trigonal HfZr2N2H in No. 164 / r²SCAN+rVV10 (remark: the magnetic order is undecided) / net moment: 0.04 μB/atom
rhombohedral Ba16Zr3Ti12WO48 in No. 160 / r²SCAN / bulk modulus: 133 GPa
triclinic MgFe2Se4 in No. 2 / r²SCAN / density: 4.91 g/cm³ / cohesive energy: 3.63 eV/atom
rhombohedral Cd5Te4S in No. 160 / QSGW / theoretical band gap: 1.70 eV
triclinic Y13Cd2 in No. 2 / r²SCAN+rVV10 / elongation of the equilibrium shape: 1.03 / flatness of the equilibrium shape: 1.01 / share of the equilibrium shape on its main form of face: 12 % / mean surface energy of the equilibrium shape: 1.12 J/m² / formation energy of a 5 nm particle: 0.221 eV per atom / sphericity of the equilibrium shape: 0.95
trigonal Ag2MoBr6 in No. 163 / r²SCAN+rVV10 / density: 5.44 g/cm³ / energy above competing phases: 19 meV/atom / cohesive energy: 2.90 eV/atom
SrBe(PO4)F in Cc / HSE / theoretical least direct gap: 8.25 eV
rhombohedral HgGa4As4Se in No. 160 / HSE06+D3 / net moment: 0.00 μB/atom
monoclinic CaMnSi2O6 in No. 15 / r²SCAN / net moment: 0.00 μB/atom
ScRh3 in Pm-3m, (111) surface / r²SCAN+rVV10 / work function: 4.36 eV
trigonal TaNb3In2C2(10-11) in No. 156 / r²SCAN+rVV10 / surface energy: 2.28 J/m2
monoclinic Fe3ZnSb8(10-1) in No. 10 / r²SCAN / work function: 4.59 eV
monoclinic BaGe7N10 in No. 7 / r²SCAN / bulk modulus: 126 GPa
cubic LiPdTe(111) in No. 216 / RPBE / adsorption energy of H by RPBE: 0.05 eV
Sc2O2S in P63/mmc / r²SCAN+rVV10 / density: 3.81 g/cm³ / energy above competing phases: -46 meV/atom / cohesive energy: 6.83 eV/atom
tetragonal BaSr3Ti4O12 in No. 107, lutetium atom occupying a titanium lattice site / the study of a defect (r²SCAN, along one configuration coordinate) / width of the defect's emission band at half its height, at 300 K: 0.65 eV / defect's Huang-Rhys factor: 17.3
α-Ti3AlC2, isolated Br solute atom / r²SCAN / heat of solution of Br on C's site: 1.89 eV / heat of solution of Br on C's site at saturation: 3.85 eV / change of volume by one atom of Br on C's site: 13.2 Å³
Cu2ZnSnS4 in Pmn21 / r²SCAN / density: 4.60 g/cm³ / energy above competing phases: 11 meV/atom / cohesive energy: 3.59 eV/atom; vs experimental value: Cu2ZnSnS4 (kesterite, I-4): density 4.56 g/cm³
Sb in Pm-3m, (001) surface / r²SCAN+rVV10 / work function: 4.26 eV; vs experimental value: Sb (R-3m): work function 4.63 eV (clean surface in vacuum)
alpha-Ba2ZrF8 / r²SCAN / energy of formation: -4.22 eV/atom
monoclinic CaWO4 in No. 13 / r²SCAN+U / electronic permittivity: 3.87 / lowest optical vibration at Γ: 83 cm⁻¹ / highest vibration at Γ, with the longitudinal shift: 925 cm⁻¹; vs experimental value: CaWO4 (scheelite, I41/a): electronic permittivity 3.65 (in the basal plane)
CsInTe in Cmcm / r²SCAN+rVV10 / energy of formation: -0.84 eV/atom
cubic Sc3PbC(310) in No. 221 / r²SCAN / work function: 3.10 eV
InSiSe3 in R-3 / r²SCAN / volume: 26.2 Å³/atom